Task: estimate the strained cells' stresses (r2SCAN+U) result for Ca2Ni3O8 (C2/m).
Answer: longitudinal modulus used as AMSET input 228 GPa

Q: What does r2SCAN give for CaLa2PtO6 (P21/c)?
A: The formation energy is -2.78 eV per atom.

Q: What does r2SCAN, with PBEsol+U's ε∞ give for Li2MnSnSe4 (Pc)?
A: The maximum zone-center phonon frequency with LO-TO splitting is 355 1/cm.

Task: estimate the r2SCAN result for the (10-11) surface of SrPd3Zn2 (P6/mmm).
Answer: E_surf 1.27 J/m^2